| formula | symmetry | system | theory | remark | result |
|---|---|---|---|---|---|
| MnCo₂AuN | P4/mmm, No. 123 | at the lattice parameters of MnCo₂CuN | DFT-r2SCAN | - | ⟨d_NN⟩ 2.034 Å; ⟨d⟩ from the Au site to its 12 NNs 2.674 Å |
| MgCO₃ | P321, No. 150 | under uniaxial strain of +2% in the [0001] direction, other dimensions fixed | DFT-r2SCAN | - | ⟨d_NN⟩ 1.456 Å; shortest bond length from Mg to its first coordination sphere 2.104 Å; maximum first-shell bond length around magnesium 2.143 Å |
| Ag₂InBS₄ | I4̄, No. 82 | biaxially strained by +3% in the (001) plane, cell otherwise fixed | DFT-r2SCAN | - | ⟨d_NN⟩ 2.204 Å; shortest bond length from S to its first coordination sphere 1.965 Å; maximum first-shell bond length around sulfur 1.965 Å |
| SrZn₂ | Imma, No. 74 | at the lattice parameters of SrAl₂ | DFT-r2SCAN | - | ⟨d_NN⟩ 2.922 Å; ⟨d⟩ from the Zn site to its 4 NNs 2.813 Å |
| Mg2ScTaO6 | R3 | +1.5% biaxial strain in the (0001) plane, other dimensions held | DFT-r2SCAN | - | ⟨d_NN⟩ 2.013 Å; shortest bond length from Ta to its first coordination sphere 1.944 Å; maximum first-shell bond length around tantalum 2.076 Å |
| CdGaSbSe | R3m, No. 160 | at the lattice parameters of CdGaSbS | DFT-PBEsol | - | ⟨d_NN⟩ 2.506 Å; ⟨d⟩ from the Se site to its 4 NNs 2.565 Å |
| FeCo₂PdN | P4/mmm, No. 123 | +3.38% shear, axes [110] and [001] | DFT-r2SCAN | - | ⟨d_NN⟩ 2.052 Å; shortest bond length from N to its first coordination sphere 1.884 Å; maximum first-shell bond length around nitrogen 1.944 Å |
| TaAgCu2 | I4/mmm | on the lattice of TaRuCu2 | DFT-r2SCAN | - | ⟨d_NN⟩ 2.571 Å; ⟨d⟩ from the Ag site to its 12 NNs 2.682 Å |
| LiNbO3-type ZnGeO₃ | R3c, No. 161 | +5.4% shear, axes [11̄00] and [112̄0] | DFT-r2SCAN | - | ⟨d_NN⟩ 1.883 Å; shortest bond length from Ge to its first coordination sphere 1.846 Å; maximum first-shell bond length around germanium 1.998 Å |
| BeAu₂SnS₄ | I4̄, No. 82 | at the lattice parameters of BeAg₂SnS₄ | DFT-r2SCAN | - | ⟨d_NN⟩ 2.273 Å; ⟨d⟩ from the Au site to its 4 NNs 2.537 Å |
| GeN₂ | Pa3̄, No. 205 | at the lattice parameters of SiN₂ | DFT-r2SCAN | - | ⟨d_NN⟩ 1.575 Å; ⟨d⟩ from the Ge site to its 6 NNs 1.902 Å |
| BaFCl | P4/nmm, No. 129 | at the lattice parameters of EuFCl | DFT-PBEsol | - | ⟨d_NN⟩ 2.650 Å; ⟨d⟩ from the Ba site to its 4 NNs 2.500 Å |
| SnSiS4 | I-4 | on the lattice of GeSiS4 | DFT-r2SCAN | - | ⟨d_NN⟩ 2.162 Å; ⟨d⟩ from the Sn site to its 4 NNs 2.404 Å |
| Sc₂GaN₃ | Pmmn, No. 59 | at the lattice parameters of Sc₂AlN₃ | DFT-PBEsol | - | ⟨d_NN⟩ 2.138 Å; ⟨d⟩ from the Ga site to its 6 NNs 2.135 Å |
| CdH₄O₂BrCl | Cm, No. 8 | at the lattice parameters of MgH₄O₂BrCl | DFT-PBEsol | - | ⟨d_NN⟩ 1.380 Å; ⟨d⟩ from the Cd site to its 2 NNs 2.237 Å |
| BeCd₄Se₅ | I4̄, No. 82 | at the lattice parameters of BeHg₄Se₅ | DFT-r2SCAN | - | ⟨d_NN⟩ 2.465 Å; ⟨d⟩ from the Cd site to its 4 NNs 2.667 Å |
| AuCl | I4₁/amd, No. 141 | - | DFT-r2SCAN | doubtful | ⟨d_NN⟩ 2.307 Å; shortest bond length from Au to its first coordination sphere 2.307 Å; maximum first-shell bond length around gold 2.307 Å |
| La2S3 | R-3 | on the lattice of Lu2S3 | DFT-r2SCAN | - | ⟨d_NN⟩ 2.649 Å; ⟨d⟩ from the La site to its 6 NNs 2.738 Å |
| ordered Ge₀.₂₅Si₀.₇₅ | P6̄m2, No. 187 | biaxially strained by -3% in the (0001) plane, cell otherwise fixed | DFT-r2SCAN | - | ⟨d_NN⟩ 2.320 Å; shortest bond length from Si to its first coordination sphere 2.310 Å; maximum first-shell bond length around silicon 2.383 Å |
| Mn₂PtGe | P4/mmm, No. 123 | under uniaxial strain of -3.6% in the [100] direction, other dimensions fixed | DFT-r2SCAN | - | ⟨d_NN⟩ 2.705 Å; shortest bond length from Mn to its first coordination sphere 2.705 Å; maximum first-shell bond length around manganese 2.755 Å |
| CuSc₂O | R3m, No. 160 | biaxially strained by +3% in the (0001) plane, cell otherwise fixed | DFT-r2SCAN | - | ⟨d_NN⟩ 2.405 Å; shortest bond length from Sc to its first coordination sphere 2.260 Å; maximum first-shell bond length around scandium 2.356 Å |
| MgTaAu2 | Pmmm | on the lattice of MgTaIr2 | DFT-PBEsol | - | ⟨d_NN⟩ 2.715 Å; ⟨d⟩ from the Au site to its 12 NNs 2.808 Å |
| Cu₃Si₂ | R3̄m, No. 166 | +2.25% shear, axes [0001] and [11̄00] | DFT-r2SCAN | - | ⟨d_NN⟩ 2.456 Å; shortest bond length from Cu to its first coordination sphere 2.446 Å; maximum first-shell bond length around copper 2.681 Å |
| Lu₄N₂O₃ | C2/m, No. 12 | at the lattice parameters of La₄N₂O₃ | DFT-r2SCAN | - | ⟨d_NN⟩ 2.283 Å; average distance from the Lu site to its first coordination shell 2.379 Å |
| Sc₂MoAl₅ | I4mm, No. 107 | at the lattice parameters of Sc₂MoGa₅ | DFT-r2SCAN | - | ⟨d_NN⟩ 2.677 Å; average distance from the Al site to its first coordination shell 2.815 Å |
| SbP₃ | R32, No. 155 | at the lattice parameters of AsP₃ | DFT-r2SCAN | - | ⟨d_NN⟩ 2.367 Å; ⟨d⟩ from the Sb site to its 3 NNs 2.768 Å |
| fcc Cu | - | under uniaxial strain of +2% in the [110] direction, other dimensions fixed | DFT-r2SCAN | - | ⟨d_NN⟩ 2.530 Å; shortest bond length from Cu to its first coordination sphere 2.530 Å; maximum first-shell bond length around copper 2.580 Å |
| V4N3 | I4/mmm | on the lattice of Nb4N3 | DFT-r2SCAN | - | ⟨d_NN⟩ 2.063 Å; average distance from the V site to its first coordination shell 2.164 Å |
| SiGe | P-6m2 | +1% biaxial strain in the (0001) plane, other dimensions held | DFT-r2SCAN | - | ⟨d_NN⟩ 2.393 Å; shortest bond length from Ge to its first coordination sphere 2.415 Å; maximum first-shell bond length around germanium 2.475 Å |
| TiCu₃ | Pm3̄m, No. 221 | at the lattice parameters of TiPd₃ | DFT-r2SCAN | - | ⟨d_NN⟩ 2.753 Å; ⟨d⟩ from the Cu site to its 12 NNs 2.753 Å |
| corundum V2O3 | R-3c | +2% biaxial strain in the (11-20) plane, other dimensions held | DFT-PBEsol | - | ⟨d_NN⟩ 1.973 Å; shortest bond length from O to its first coordination sphere 1.972 Å; maximum first-shell bond length around oxygen 2.034 Å |
| Na2PbCdCl6 | R3 | +1.5% uniaxial strain along [1-100], other dimensions held | DFT-r2SCAN | - | ⟨d_NN⟩ 2.699 Å; shortest bond length from Na to its first coordination sphere 2.750 Å; maximum first-shell bond length around sodium 2.898 Å |